Simulation summary

formula  space group  functional  remark  maximum on-site magnetic moment [μ_B]  magnetization [T]  absolute DOS spin polarization at EF [%]  energy advantage of parallel spin alignment over the best alternative arrangement [meV per magnetic atom]
La4 Sb1 Sn2  I-42d  r2SCAN  the magnetic order is undecided  0.08  0.04  29  1